Computed values

At the EAM (force field) level, tetragonal TaPd₃ in I4/mmm, #139 (keeping the Pd₃Cu lattice) shows a Voigt–Reuss–Hill shear modulus of 64.59 GPa, an E_Hill of 182.9 GPa, a stiffness matrix element C11 of 380.5 GPa, a stiffness matrix element C12 of 350.6 GPa, a stiffness matrix element C13 of 345.7 GPa and a stiffness matrix element C33 of 418.4 GPa.